1. gas-phase ligand exchange Ru(CH3)Cp(CO)2 + SiH3N(CH3)2 → Ru(N(CH3)2)Cp(CO)2 + SiH3CH3: ωB97X-D3(BJ) change in entropy from reactants to products at 298 K and 1 bar -23.0 J/(mol K), ZPE correction to ΔH<sub>rxn</sub> -3.1 kJ/mol
2. Al<sub>3</sub>Sc (scandium trialuminide) (space group Pm-3m), AuCu₃-type structure, shear strain on (110) in [001], with all other stresses allowed to relax: r2SCAN meta-GGA lowest phonon frequency on a small supercell's q-grid at shear strain γ = 21% (zone-center acoustic modes omitted, negative for an unstable mode) 1.84 THz
3. reaction Al(acac)I2* → AlI2* + acac* on Al/Cu-terminated θ-CuAl2(101), acac: acetylacetonate: harmonic transition-state theory on RPBE//rev-vdW-DF2 (remark: the path may rise further; only an estimate, as no saddle converged; the reactant is unbound in this method, so this means little) log10 k<sub>f</sub>(200 °C) in s⁻¹ 13.0, log10 k<sub>f</sub>(300 °C) in s⁻¹ 13.1, log10 k<sub>f</sub>(400 °C) in s⁻¹ 13.1
4. Si<sub>0.5</sub>Ge<sub>0.5</sub>(100) fully covered by OH–Si–Ge–H dimers, with the adsorbates on alternating sides of the row, etch step (*Ge)(*GeH)(*Si)Si(OH) + HF(g) → (*Ge)(*Si)SiF(OH) + *GeH2 (HF breaking the Si-Ge dimer bond), attack on the 2.46 Å bond of Si, initial distances to O, Si, Ge and Ge of 1.66, 2.36, 2.40 and 2.46 Å respectively, 1.22 nm² slab cell: transition-state theory on HSE06-D3(BJ)//r2SCAN+rVV10 (remark: r2SCAN+rVV10 missed its lab check on barriers; one random arrangement of the alloy) log10 k (k in s⁻¹, reaction from the adsorbed state, 25 °C) -15.9, log10 k (k in s⁻¹, reaction from the adsorbed state, 250 °C) -3.5, log10 k (k in s⁻¹, reaction from the adsorbed state, 600 °C) 3.0
5. acac/NiAl(100) (Al-terminated), 1.0 nm² cell, acac: acetylacetonate: r2SCAN+rVV10//rev-vdW-DF2 (remark: not checked against measurements) coverage-dependent average formation energy per adsorbate, θ = 1.0 nm⁻², relative to CH<sub>4</sub>, H<sub>2</sub>O and H<sub>2</sub> in the gas phase 2.24 eV, coverage-dependent average formation energy per adsorbate, θ = 2.0 nm⁻², relative to CH<sub>4</sub>, H<sub>2</sub>O and H<sub>2</sub> in the gas phase 2.32 eV, coverage-dependent average formation energy per adsorbate, θ = 3.0 nm⁻², relative to CH<sub>4</sub>, H<sub>2</sub>O and H<sub>2</sub> in the gas phase 2.43 eV, coverage-dependent average formation energy per adsorbate, θ = 4.0 nm⁻², relative to CH<sub>4</sub>, H<sub>2</sub>O and H<sub>2</sub> in the gas phase 3.33 eV
6. Si<sub>2</sub>H<sub>6</sub>(ads) → SiH<sub>3</sub>SiH<sub>2</sub>(ads) + H(ads) on Si-terminated PtSi(011), axes b < a < c, at an Cl precoverage of 6.3 nm⁻², A = 1.58 nm²: r2SCAN+rVV10//rev-vdW-DF2 (remark: the same calculation in rev-vdW-DF2 missed its lab check on clean surfaces' barriers; the clean surface was searched harder than the layer; it binds differently on the clean surface) ΔE<sub>TS</sub> relative to the clean surface (gas-phase reference for both) 0.42 eV
7. second transition state for Si–Ge bond breaking in SiGe wet etching by aqueous F⁻ (cluster model SiF<sub>3</sub>-Ge(SiH<sub>3</sub>)<sub>3</sub>), 3 further explicit waters, etchant at 1 mol/L, associative path; at this point: Si-O forms: B3LYP-D4/C-PCM r(Si–Ge_leaving) 2.415 Å, imaginary frequency (absolute value) 57 cm^-1, length of the forming Si–O bond 2.748 Å, angle between the forming bond and the leaving-group bond 80 °
8. amorphous LaAlO3, reaction Al-O + CH3OH → Al-OCH3 + H-O of one molecule with one Al-O bond, at one 1.75 Å bond picked as typical, with the attacked Al bonded to 4 O, and the leaving O to 2 Al and 2 La at angles of 85°, 121° and 126° to the bond: rev-vdW-DF2 on r2SCAN+rVV10 geometries (remark: barely checked against measurements; a learned potential made the glass; other bonds change too; probably about 0.2 eV too low, to judge by coupled cluster on molecules; the search is unsure in glasses with a metal; the attacked bond doesn't fully break; a higher saddle may lie on the way) E<sub>TS</sub> (vs. free gas + empty glass) 3.21 eV